| formula | symmetry | system | method | remark | isotropic hyperfine parameter a for zirconium-91 [MHz] |
|---|---|---|---|---|---|
| monoclinic zirconia | P2$_{1}$/c, No. 14 | $\mathrm{Si_{Zr}}$-$\mathrm{Va_{O}}$ pair, charge -1, spin 1/2, on the O site with 3 Zr at a mean 2.09 Å, about C1 symmetry, nucleus: Zr with 6 O at 2.03 to 2.20 Å, 3.45 Å from the atom with the most spin | r2SCAN on HSE06 geometries | the isotropic part is numerically unsure by about 3 MHz; the isotropic part lacks core polarization; in a test radical the isotropic part was over 25% off the all-electron value | -8.14 |
| ordered Hf$_{0.5}$Zr$_{0.5}$O$_{2}$ | Pc, No. 7 | $\mathrm{Ta_{Hf}}$-$\mathrm{Y_{Zr}}$ pair, polar orthorhombic phase, Hf and Zr in alternate (001) planes, charge -1, spin 1/2, about C1 symmetry, nucleus: Zr with 7 O at 2.05 to 2.25 Å, 3.46 Å from the atom with the most spin | r2SCAN on HSE06 geometries | hardly checked against measurements for such a metal; the isotropic part is numerically unsure by about 3 MHz; the isotropic part lacks core polarization; in a test radical the isotropic part was over 25% off the all-electron value | -8.04 |